Calculated properties

| Crystal | Symmetry | Functional | Result |
|---|---|---|---|
| ZnAlAsS | #29 | r2SCAN | volume 21.2 Å³/atom |
| CuSeO₄ | #2 | r2SCAN+U+rVV10 | volume 11.8 Å³/atom |
| Yb₂AlTaO₆ | #14 | r2SCAN | bulk modulus 202 GPa |
| CeTeCl | #62 | r2SCAN+rVV10 | energy of formation -2.23 eV/atom |